compound; space group; method; remark; result
Be2CoCu; P4/mmm; anisotropic Eliashberg theory in PBEsol; -; superconducting critical temperature Tc (anisotropic Migdal–Eliashberg) 0.0 K
H4N2Pd; Immm; HSE06; -; computed lowest direct bandgap 4.22 eV
Li2CuBN2; I4/mmm; HSE06; -; computed bandgap 2.05 eV
AuKTe2; P4/mbm; r²SCAN+rVV10; or more; largest principal effective mass of holes 50 m₀